{"compound": "Ru2Rh3Pt2", "space_group": "C2/m", "method": "HSE06", "density of states within about 0.4 eV of the Fermi level [states/eV per atom]": 0.871}
{"compound": "Cu2PtC6N8H6", "space_group": "P-3m1", "system": "neutral C-on-Cu antisite defect (CCu), supercell size: 69 atoms, reference: pure elements", "method": "r2SCAN", "remark": "doubtful: it includes the strain energy of another functional's geometry", "formation energy [eV]": 8.53}
{"compound": "In3Ga2As4Sb", "space_group": "Cm", "method": "MGGAC", "theoretical widest gap near the Fermi level [eV]": 1.156, "theoretical gap between filled and empty levels [eV]": 1.156}
{"compound": "Ti2WNi", "space_group": "P4/mmm", "method": "PBEsol", "bulk modulus [GPa]": 185}
{"compound": "M'-ytterbium tantalate", "method": "SevenNet-0+D3(BJ) (machine-learned potential)", "formation energy [eV/atom]": -2.85}
{"compound": "ordered In0.25Al0.75As", "space_group": "P3m1", "method": "r2SCAN", "lattice constant a [Å]": 4.077, "lattice constant c [Å]": 13.44}
{"compound": "CaMgLa2", "space_group": "P4/mmm", "method": "r²SCAN+D3(BJ)-ATM", "density of states within about 0.2 eV of the Fermi level [states/eV per atom]": 0.907, "mean Fermi velocity [10⁵ m/s]": 2.781}
{"compound": "Ta4Te5S3", "space_group": "Pm", "method": "r²SCAN+D3(BJ)", "remark": "doubtful: it includes the strain energy of another functional's geometry", "formation energy [eV/atom]": -0.71}
{"compound": "Ca2PdAl3", "space_group": "P6_3/mmc", "system": "Ca-site Na (NaCa), 1/12 substitution", "method": "PET-OMAD-S (machine-learned potential)", "substitution energy [eV]": 1.04}
{"compound": "Mg2Ni3P", "space_group": "P6_3/mmc", "system": "(10-10) facet, slab thickness = 4.2 Å", "method": "PBEsol+DMFT", "theoretical band gap [eV]": 0.00}
{"compound": "Hf3PtCu2Zn3", "space_group": "P-62m", "system": "Zn-site Cd (CdZn), Cd doping level: 11.1%", "method": "r2SCAN", "density of states within about 0.4 eV of the Fermi level [states/eV per atom]": 0.637}
{"compound": "Ti2Co3Al", "space_group": "P4/mmm", "system": "neutral vacant Co site (VCo) (next to 4 Al and 4 Ti), 24-site supercell", "method": "LDA", "density of states within about 0.4 eV of the Fermi level [states/eV per atom]": 1.012, "spin polarisation near the Fermi level [%]": 1.84, "net spin moment of the cell [μB]": 1.153, "largest spin moment on one atom [μB]": 0.268}
{"compound": "AgTeCl2F4", "space_group": "I4/mmm", "method": "r2SCAN", "volume [Å³/atom]": 23.1}
{"compound": "WPt14Pd", "space_group": "P4/mmm", "method": "HSEsol", "density of states within about 0.4 eV of the Fermi level [states/eV per atom]": 0.890}
{"compound": "GeAs2 (germanium diarsenide)", "system": "neutral vacant Ge site (VGe) (site 2 of 2) in a sheet, 48-site supercell", "method": "LDA", "electron affinity [eV]": 5.06}
{"compound": "AlB2-type chromium diboride", "space_group": "P6/mmm", "system": "B-site P (PB), P doping level: 25%", "method": "PBEsol+DMFT", "largest lasting moment of a d shell in the paramagnet [μB]": 1.247, "largest instantaneous moment of a d shell [μB]": 2.327}